DFT results

We ran r2SCAN on NdCo2Si2 [I4/mmm] and found that its E_form is -0.69 eV/atom.
When CrSb3(PO4)6 [R3] is calculated with r2SCAN+U, the E_form is -2.21 eV/atom.
We ran r2SCAN+rVV10 on NH4NiMoSe4 [P1] and found that its E_form is -0.39 eV/atom.
When Rb2CrSnF6 [C2/m] is calculated with r2SCAN+U, the E_form is -2.71 eV/atom.
We ran r2SCAN+rVV10 on Rb4SiSe4 [P4_2/nmc] and found that its E_form is -1.25 eV/atom.
When Nb6PtSn [Pm-3] is calculated with r2SCAN, the E_form is -0.30 eV/atom.
We ran r2SCAN on Mg6IrBi2 [P-62m] and found that its E_form is -0.29 eV/atom.
When MnPt12Ga3 [P4/mmm] is calculated with r2SCAN, the E_form is -0.47 eV/atom.
When CsK4ReO6 [C2/m] is calculated with r2SCAN, the E_form is -1.81 eV/atom.
We ran r2SCAN on Ba6RhAu3 [P2_1/c] and found that its E_form is -0.55 eV/atom.
We ran r2SCAN on Y3ZnIn3Ge2 [P-62m] and found that its E_form is -0.63 eV/atom.
When K5CuSb2 [R-3m] is calculated with r2SCAN+rVV10, the E_form is -0.48 eV/atom.
When SrNi2B2 [Cmcm] is calculated with r2SCAN, the E_form is -0.39 eV/atom.
When BaAlIO6 [P312] is calculated with r2SCAN, the E_form is -1.95 eV/atom.
When Rb3MoO3F3 [R3] is calculated with r2SCAN, the E_form is -2.66 eV/atom.
We ran r2SCAN+rVV10 on Tl3Cd2Cl7 [Pbam] and found that its E_form is -1.31 eV/atom.